ωB97M-V//r2SCAN+rVV10 predicts that the reaction O-SiMe3* + MgCp2 → O-Mg(C5H5)* + Si(C5H5)Me3 (inhibitor's displacement; following O-H* + SiMe3(NMe2) → O-SiMe3* + HNMe2; the grafted Si is bonded to one O of the surface) on OH-terminated α-cristobalite SiO2(101), 4.9 single SiOH/nm² (surface cell area 1.63 nm²) (remark: not checked against measurements) has an adsorption energy before reaction (negative if bound) of -0.95 eV, a reaction energy with both reactants and products at infinite separation of 0.53 eV, a best-site reaction energy including product desorption, from separated reactants to separated products (best of the sites found) of 0.45 eV, a reaction energy from separated reactants to adsorbed products, before desorption of -0.27 eV and an energy of desorption of the gaseous product of 0.80 eV.
transition-state theory on optB88-vdW//r2SCAN+rVV10 gives the reaction Hf(OtBu)4 → Hf(OtBu)3* + OtBu* (Hf(OtBu)4 = tetrakis(tert-butoxo)hafnium) at a full inhibitor layer of acetylacetone (enol) (bound by Hacac → C5H7O2* + ½ H2; 2.7 per nm²), less one molecule per cell, on clean (111) facet of Cu (1.48 nm² periodic slab, gas held at 10 Pa) (remark: not checked against measurements; a product has no bond to the surface, and might desorb; an unconfirmed saddle; includes a rearrangement of the surface; the inhibitors move aside, over an unknown barrier; with estimated vibrations) a log10 of the backward rate constant (s⁻¹) at 250 °C of -3.1.
HSE06 on r2SCAN geometries gives an O atom (bonded to 1 In, 1 Ga and 1 Zn; 3.66 Å from the defect) at an O vacancy (charge 0; the missing O was bonded to 2 In and 1 Ga; nearest metals In at 1.4 Å, Ga at 1.7 Å, In at 2.2 Å, Ga at 3.7 Å and Ga at 3.7 Å) in amorphous InGaZnO4 (a-InGaZnO4) (remark: such values missed their lab check; a learned potential made the glass) an electric quadrupole coupling constant C_Q of the O-17 nucleus of 5.94 MHz.
scalar-relativistic Hartree-Fock predicts that an isolated pair of neutral C and Xe atoms (lowest electronic state found, head-on collision, by centre-of-mass energy) (remark: not checked against measurements) has an apsis of the collision at 1000 eV of 0.4416 Å and an apsis of the collision at 3000 eV of 0.2779 Å.
r2SCAN+rVV10 gives the reaction N-H* + SiH2Cl2 → N-SiH2Cl* + HCl (first ligand exchange) on AlN(10-10) surface with every top-layer Al capped by one NH2 and every top-layer N capped by one H (surface cell area 0.93 nm²) a zero-point vibrational contribution to ΔE_ads in the pre-reaction state of 0.12 eV and a ZPE contribution to the overall reaction energy, with reactants and products both at infinite separation of -0.05 eV.
r²SCAN predicts that an O vacancy holding one H (charge 0; as H on metal; the missing O was bonded to 3 Ga; nearest metals Ga at 1.8 Å, In at 2.0 Å, Ga at 2.7 Å, Ga at 3.3 Å and Ga at 3.4 Å) in amorphous ternary oxide containing indium and gallium in a mole ratio of 1 to 1 (remark: not checked against measurements; a learned potential made the glass; this form is never the stable one in HSE06) has a root-mean-square width of the entire electron spin resonance spectrum arising from indium, gallium and hydrogen hyperfine interactions of 98.9 mT, an rms width of the whole ESR spectrum from In, Ga and H hyperfine coupling with the dominant nucleus omitted of 60.1 mT and a spin-density participation ratio normalised to a cell of about 180 atoms of 0.044.
r²SCAN predicts that the Si-terminated fluorite CoSi2(111) / 27.8 O atoms per nm² / Si-terminated fluorite CoSi2(111) junction (listed from the bottom up, close-packed rows parallel, the two leads aligned) (remark: an idealized interface; a lower structure may exist) has a mean net Bader charge on interlayer O of -1.68 e, a shortest O–Si interatomic distance of 1.60 Å and a shortest O–Co interatomic distance of 2.18 Å.
RPBE gives Rh_4 cluster adsorbed on W(110) (most stable cluster geometry obtained, surface reaction not included) (remark: the same calculation in r2SCAN+rVV10 missed its lab check) an island binding energy per atom with respect to well-separated adatoms (> 0 if bound) of 0.08 eV, a detachment energy of one atom to an isolated adatom of 0.21 eV, an E_f/atom, referenced to the bulk metal of -0.85 eV, a binding energy per atom relative to free atoms (positive = bound) of 5.84 eV and an E_2 + E_2 − EN (adsorbed clusters, N the total number of atoms) of 0.37 eV.